First-principles data

ordered ZrI$_2$Br$_{0.5}$Cl$_{0.5}$ in Pm, #6
functional: r2SCAN+D3(BJ)
shortest I–neighbor distance in the first coordination shell: 2.876 Å
largest I–ligand distance in the first coordination shell: 2.946 Å

AuTlI$_4$ in C2/m, #12
functional: r2SCAN meta-GGA
shortest I–neighbor distance in the first coordination shell: 2.656 Å
largest I–ligand distance in the first coordination shell: 2.656 Å

C$_4$H$_7$I$_2$NS$_2$ in Cc, #9
functional: r2SCAN+D3(BJ)
shortest I–neighbor distance in the first coordination shell: 2.649 Å
largest I–ligand distance in the first coordination shell: 3.271 Å

SrGe$_2$I$_6$ in C2/m, #12
functional: r2SCAN+rVV10
shortest I–neighbor distance in the first coordination shell: 2.961 Å
largest I–ligand distance in the first coordination shell: 3.276 Å

C₅H₅ClIAs in P2₁/m
functional: r2SCAN+D3(BJ)
shortest I–neighbor distance in the first coordination shell: 1.630 Å
largest I–ligand distance in the first coordination shell: 1.630 Å

LiFeBr2I2 in C2
functional: HSE06 hybrid DFT
shortest I–neighbor distance in the first coordination shell: 2.551 Å
largest I–ligand distance in the first coordination shell: 2.814 Å

Bi$_2$InS$_4$I in C2/m, #12
functional: r2SCAN meta-GGA
shortest I–neighbor distance in the first coordination shell: 3.432 Å
largest I–ligand distance in the first coordination shell: 4.205 Å